Crystal  Symmetry  Case  Method  Remark  Result
ordered Sr₀.₂₅Ba₀.₇₅S  P4/mmm  -  HSE06  -  calculated lowest direct bandgap 3.165 eV
V₂Al  Cmcm  -  PET-MAD-S 1.6 (machine-learned potential)  -  lowest zone-centre optic mode frequency (negative when imaginary) 158.9 cm-1
Fe3Se4  Fd-3m  at 5 GPa  PBEsol  doubtful  lowest zone-centre optic mode frequency (negative when imaginary) -71.15 cm-1
In₂Al₃P₄Sb  R3m  +2% (11-20) biaxial strain  PET-OMat-S (machine-learned potential)  -  strain energy 7.809 meV per atom; average in-plane stress (σxx + σyy)/2 (tensile > 0) 2.484 GPa
YAuAgAl  F-43m  -  revTPSS  -  atomic volume 19.2 Å^3/atom
Ge8SSe3Te4  R-3m  -  r2SCAN+rVV10+SOC  doubtful: it includes the strain energy of another functional's geometry  ΔEf -0.07 eV per atom
Ca₂ZnAl₆  C2/m  -  PBEsol  -  calculated Eg 0.00 eV
Sc₂TiB₆  P6/mmm  -  PET-OMAD-S (machine-learned potential)  -  modulus of rigidity (Hill average) 201.7 GPa; E_VRH 453.3 GPa; elastic stiffness c11 525.0 GPa; elastic stiffness c12 51.35 GPa; elastic stiffness c13 81.67 GPa; elastic stiffness c33 350.0 GPa